Computed values

r²SCAN gives YZnGa₃ intermetallic in C2, #5 a worst-axis ρ_0λ of 32.1 ×10⁻¹⁶ Ω m².
r²SCAN predicts that Ca₆As₂NS in P2₁/c, #14 has a worst-axis ρ_0λ of 170 ×10⁻¹⁶ Ω m² and a spin polarisation of the current of 89 %.
r²SCAN predicts that HfZr2Ni3PdAs4 in Pm has a worst-axis ρ_0λ of 154 ×10⁻¹⁶ Ω m².
r²SCAN gives CaZnAl in Imm2 a worst-axis ρ_0λ of 23.3 ×10⁻¹⁶ Ω m².
r²SCAN predicts that MgFe₃B₂ (magnesium iron boride) in P6₄22, #181 has a worst-axis ρ_0λ of 33.8 ×10⁻¹⁶ Ω m² and a spin polarisation of the current of -2 %.
r²SCAN predicts that Ce2PS in I41/amd has a worst-axis ρ_0λ of 25.3 ×10⁻¹⁶ Ω m².
r²SCAN gives Ti₃N₂ (titanium nitride) in P-3m1, #164 a worst-axis ρ_0λ of 12.4 ×10⁻¹⁶ Ω m² and a spin polarisation of the current of 6 %.
r²SCAN gives ScMg₂In intermetallic in Amm2, #38 a worst-axis ρ_0λ of 22.0 ×10⁻¹⁶ Ω m².
r²SCAN gives Mg3Ga4Al in Pmma a worst-axis ρ_0λ of 9.93 ×10⁻¹⁶ Ω m².
r²SCAN predicts that Sr2Ir3In5 in Cmc21 has a worst-axis ρ_0λ of 67.6 ×10⁻¹⁶ Ω m².
r2SCAN+rVV10 predicts that AgInBi in Immm has a worst-axis ρ_0λ of 15.7 ×10⁻¹⁶ Ω m².
r²SCAN gives Ca₂MnRh₂ intermetallic in Immm, #71 a worst-axis ρ_0λ of 27.7 ×10⁻¹⁶ Ω m².